Computed values

When H2O adsorbed on a full inhibitor layer of (dimethylamino)dimethyl(octyl)silane (bound by SiMe2(nOct)(NMe2) + H* → SiC10H23* + C2H7N; 2.8 per nm²) on amorphous SiO2 with 4.1 OH per 100 Å² of surface (in-plane cell area 1.45 nm²) is calculated with transition-state theory on ωB97M-V//r2SCAN+rVV10 (remark: r2SCAN+rVV10 missed its lab check on layers' densities and losses; one patch of a glass that a learned potential made; the reference surface relaxed to a lower form; the slab has a lower form), the Arrhenius activation energy of molecular desorption (250 °C) is 0.27 eV, the log10 of the rate constant of molecular desorption in s⁻¹ (150 °C) is 11.6, the log10 of the rate constant of molecular desorption in s⁻¹ (250 °C) is 12.3, the log10 of the rate constant of molecular desorption in s⁻¹ (350 °C) is 12.7 and the log10 of the rate constant of molecular desorption in s⁻¹ (450 °C) is 13.0.
When MoCl5 adsorbed on NH2/H-terminated Si(100)-(2×1) (one of each per dimer, all NH2 on the same side of the dimer row) (in-plane cell area 1.18 nm²) is calculated with transition-state theory on optB88-vdW//r2SCAN+rVV10 (remark: not checked against measurements; includes a rearrangement of the surface; the adsorbed molecule has a nearly broken bond), the Arrhenius activation energy of molecular desorption (250 °C) is 1.66 eV, the log10 of the rate constant of molecular desorption in s⁻¹ (150 °C) is -2.0, the log10 of the rate constant of molecular desorption in s⁻¹ (250 °C) is 1.8, the log10 of the rate constant of molecular desorption in s⁻¹ (350 °C) is 4.4 and the log10 of the rate constant of molecular desorption in s⁻¹ (450 °C) is 6.2.
We ran transition-state theory on r2SCAN+rVV10 on MoCl5 adsorbed on a full inhibitor layer of bis(dimethylamino)dimethylsilane (bound by SiMe2(NMe2)2 → SiC4H12N* + C2H6N*; 1.3 per nm²), less one molecule per cell, on bare TiSi2(001) in the C54 phase (in-plane cell area 1.57 nm²) (remark: not checked against measurements; the slab has a lower form; with estimated vibrations) and found that its Arrhenius activation energy of molecular desorption (400 °C) is 7.73 eV, its log10 of the prefactor of molecular desorption in s⁻¹ (400 °C) is 19.4, its log10 of the rate constant of molecular desorption in s⁻¹ (250 °C) is -55.2, its log10 of the rate constant of molecular desorption in s⁻¹ (400 °C) is -38.5 and its log10 of the rate constant of molecular desorption in s⁻¹ (550 °C) is -28.0.
When Si3H8 adsorbed on amorphous HfO2 with 6.7 OH per 100 Å² of surface (in-plane cell area 1.19 nm²) is calculated with transition-state theory on optB88-vdW//r2SCAN+rVV10 (remark: not checked against measurements; one patch of a glass that a learned potential made), the Arrhenius activation energy of molecular desorption (250 °C) is 0.77 eV, the log10 of the rate constant of molecular desorption in s⁻¹ (150 °C) is 7.8, the log10 of the rate constant of molecular desorption in s⁻¹ (250 °C) is 9.6, the log10 of the rate constant of molecular desorption in s⁻¹ (350 °C) is 10.8 and the log10 of the rate constant of molecular desorption in s⁻¹ (450 °C) is 11.6.
We ran transition-state theory on rev-vdW-DF2//r2SCAN+rVV10 on bis(cyclopentadienyl)nickel adsorbed on a full inhibitor layer of aniline (bound by aniline → C6H6N* + ½ H2; 4.5 per nm²), less one molecule per cell, on clean TiN(100) surface (in-plane cell area 1.78 nm²) (remark: not checked against measurements; with estimated vibrations) and found that its Arrhenius activation energy of molecular desorption (250 °C) is 0.50 eV, its log10 of the rate constant of molecular desorption in s⁻¹ (150 °C) is 10.8, its log10 of the rate constant of molecular desorption in s⁻¹ (250 °C) is 11.9 and its log10 of the rate constant of molecular desorption in s⁻¹ (350 °C) is 12.7.
When bis(ethylcyclopentadienyl)ruthenium adsorbed on a full inhibitor layer of butanethiol (bound by BuSH → C4H9S* + ½ H2; 5.9 per nm²), less one molecule per cell, on clean Cu(100) (in-plane cell area 1.01 nm²) is calculated with transition-state theory on r2SCAN+rVV10 (remark: not checked against measurements; crowded by its periodic images; the reference layer relaxed to a lower form; with estimated vibrations), the Arrhenius activation energy of molecular desorption (250 °C) is 0.58 eV, the log10 of the prefactor of molecular desorption in s⁻¹ (250 °C) is 18.2, the log10 of the rate constant of molecular desorption in s⁻¹ (150 °C) is 11.3 and the log10 of the rate constant of molecular desorption in s⁻¹ (250 °C) is 12.6.
When HfCl4 adsorbed on a full inhibitor layer of (dimethylamino)trimethylsilane (bound by SiMe3(NMe2) → SiC3H9* + C2H6N*; 1.2 per nm²) on W(110), with half a layer of O in threefold hollows (2×1) (1.70 nm² cell) is calculated with transition-state theory on optB88-vdW//r2SCAN+rVV10 (remark: not checked against measurements; with estimated vibrations), the Arrhenius activation energy of molecular desorption (250 °C) is 1.47 eV, the log10 of the rate constant of molecular desorption in s⁻¹ (150 °C) is -0.3, the log10 of the rate constant of molecular desorption in s⁻¹ (250 °C) is 3.1 and the log10 of the rate constant of molecular desorption in s⁻¹ (350 °C) is 5.3.
We ran transition-state theory on rev-vdW-DF2//r2SCAN+rVV10 on tetrakis(dimethylamido)hafnium adsorbed on a full inhibitor layer of aniline (bound by aniline → C6H6N* + ½ H2; 3.3 per nm²) on clean Ru(10-10) (in-plane cell area 0.92 nm²) (remark: not checked against measurements; crowded by its periodic images; its electronic state is in doubt; r2SCAN+rVV10's magnetism here may be an artefact; with estimated vibrations) and found that its Arrhenius activation energy of molecular desorption (250 °C) is 0.76 eV, its log10 of the rate constant of molecular desorption in s⁻¹ (150 °C) is 10.1, its log10 of the rate constant of molecular desorption in s⁻¹ (250 °C) is 11.8 and its log10 of the rate constant of molecular desorption in s⁻¹ (350 °C) is 13.0.
When MoO2Cl2 adsorbed on a full inhibitor layer of octylphosphonic acid (bound by OctPO3H2 → PC8H18O3* + ½ H2; 5.9 per nm²), less one molecule per cell, on clean Mo(110) (in-plane cell area 1.54 nm²) is calculated with transition-state theory on r2SCAN+rVV10 (remark: not checked against measurements; it binds more strongly between the inhibitors; the reference layer relaxed to a lower form; with estimated vibrations), the Arrhenius activation energy of molecular desorption (400 °C) is 0.73 eV, the log10 of the prefactor of molecular desorption in s⁻¹ (400 °C) is 16.4, the log10 of the rate constant of molecular desorption in s⁻¹ (250 °C) is 9.4, the log10 of the rate constant of molecular desorption in s⁻¹ (400 °C) is 11.0 and the log10 of the rate constant of molecular desorption in s⁻¹ (550 °C) is 12.0.
When tricarbonyl(trimethylenemethane)ruthenium adsorbed on a full inhibitor layer of butanethiol (bound by BuSH + OH* → C4H9S* + H2O; 4.1 per nm²) on Mo native oxide, modeled as a-MoO3 with 4.1 OH/nm² (in-plane cell area 1.46 nm²) is calculated with transition-state theory on r2SCAN+rVV10 (remark: not checked against measurements; one patch of a glass that a learned potential made; with estimated vibrations), the Arrhenius activation energy of molecular desorption (250 °C) is 0.63 eV, the log10 of the prefactor of molecular desorption in s⁻¹ (250 °C) is 17.6, the log10 of the rate constant of molecular desorption in s⁻¹ (150 °C) is 10.0, the log10 of the rate constant of molecular desorption in s⁻¹ (250 °C) is 11.4 and the log10 of the rate constant of molecular desorption in s⁻¹ (350 °C) is 12.4.